Simulation summary

Formula & Method & Shortest Re-Re distance [Å] \\
\hline
hcp Re (21$\bar{3}$3) twin boundary & DFT-r2SCAN & 2.55 \\